Simulation summary

We ran r²SCAN ΔSCF on r²SCAN+rVV10 geometries on a surface Ti atom (bonded to H and 7 Si, and to C and Ga of the adsorbate; level with the adsorbate-free surface's top heavy atom) beside reacted GaMe3 (split into C2H6Ga (on Si and Ti) and CH3 (on Si and Ti)) on bare (001) surface of C54-TiSi2 (surface coverage 0.64 nm⁻²) (remark: its lab check passed, but had no case like this; the thin slab distorts; the surface is metastable, as it has a lower form; its calibration, in a metal, may not carry over; other products may be lower) and found that its binding energy of the Ti 2p3/2 photoemission line (zero at the Fermi level, calibrated using one measured line) is 453.85 eV. We ran r²SCAN ΔSCF on r²SCAN+rVV10 geometries on a surface Ti atom (bonded to 5 N, and to Cl of the adsorbate; 0.1 Å below the adsorbate-free surface's top heavy atom; one of 2 alike) beside reacted SiH2Cl2 (split into ClH2Si (on Ti) and Cl (on Ti)) on bare TiN(100) (coverage 0.86 per nm²) (remark: its lab check passed, but had no case like this; its calibration, in a metal, may not carry over; other products may be lower) and found that its binding energy of the Ti 2p3/2 photoemission line (zero at the Fermi level, calibrated using one measured line) is 454.97 eV.